Simulation summary

PET-OMat-S (machine-learned potential) predicts that a (0 1 0)-oriented surface of monoclinic PtPdSi2 (P21/m) (5.4 Å film) has a γ_surf of 1.29 J/m^2.

HSEsol predicts that a slab model of the (100) surface of CaBGeP (about 8 Å thick (on the ordered crystal's own axes), with Pb for the outermost Ge) has a theoretical band gap of 0.00 eV.

DFT-PBEsol gives a slab model of the (10-10) surface of Ta2GaC (about 8 Å thick (on the ordered crystal's own axes), with Mg for the outermost Ga) a work function Φ of 4.03 eV.

DFT-PBE predicts that a (11-20)-oriented surface of trigonal Mg2Cd2Se3Te (P3m1) (8.8 Å film) has a γ_surf of 0.26 J/m^2.

DFT-PBEsol predicts that rhombohedral Na3LiNb4N8 (R-3m) (remark: doubtful: the cell and its end members may not have kept one structure) has a mixing energy relative to NaNbN2 and LiNbN2 in the R-3m structure of 16.36 meV per atom.

DFT (LDA) predicts that O incorporated on the N sublattice (O_N) (next to 3 Al and 1 Ga) in rhombohedral InGa2Al2N5 (R3m) (6.67% O) has a theoretical largest eigenvalue gap in the neighborhood of the Fermi level of 0.503 eV and a theoretical energy gap between occupied and unoccupied states of 0.000 eV.

SevenNet-0+D3(BJ) (machine-learned potential) gives monoclinic Y2TaNbO8 (P2) a volume of 12.4 Å³/atom.

DFT-PBE gives a (0 0 1)-oriented surface of orthorhombic HfZr2N3 (Immm) (14.4 Å film) an electronic DOS in a window of about ±0.2 eV centered on the Fermi energy of 0.363 states/eV per atom.

PET-MAD-S 1.6 (machine-learned potential) gives Bi substituting for Ge in WGeSi (I4mm) (1 in 9) a ΔE_sub of 3.28 eV.

HSE06@PBE predicts that a sheet of W3S4Se2 (Cm) (1 layer) (remark: doubtful) has an E_vac − E_VBM of 5.94 eV.

PET-OMAD-S (machine-learned potential) predicts that a (1 1 0)-oriented surface of cubic rhenium ditelluride (Pa-3) (9.2 Å film) has a γ_surf of 0.86 J/m^2.

rev-vdW-DF2 gives a two-dimensional crystal of orthorhombic W2Se3Te (Pmn21) (1 layer) a direction-averaged hole mass mh (harmonic mean) of 0.477 m₀.